Calculated properties

| Formula | Space group | System | Functional | ΔE_f [eV] |
|---|---|---|---|---|
| tetragonal ZrTiC2 | P4/mmm | neutral carbon monovacancy (V_{C}) (next to 4 Ti and 2 Zr), 32-atom supercell, elemental reference states | MACE-MPA-0 (machine-learned potential) | 0.30 |